Compound & Case & Method & Remark & O 1s core-level binding energy (CLBE, from the surface's pre-adsorption vacuum level, aligned to one measured peak) [eV] & Binding energy offset of the oxygen 1s photoemission peak from the substrate's own peak [eV] \\
\hline
α-cristobalite SiO2(101) with 4.9 Q³ silanols/nm² & surface O atom (bonded to H and Si, and to La of the adsorbate; level with the adsorbate-free surface's top heavy atom) beside the adsorbed product of the step La-O-H* + Hf(NMe2)4 → La-O-Hf(NMe2)3* + HNMe2 (earlier: LaCp3 binds at O-H and loses Cp as CpH, then H2O replaces the grafted group's Cp with OH, releasing CpH (twice)), adsorbed at an areal density of 0.61/nm² & PBEsol ΔSCF on r2SCAN+rVV10 geometries & its lab check passed, but had no case like this; the product may have lower forms & 538.91 & 0.97 \\